Calculated properties

formula & symmetry & theory & remark & ω$_{max}$(Γ) [cm-1] \\
\hline
Ba2CaS3 & P-3m1 & DFT-PBEsol & without LO-TO splitting & 270 \\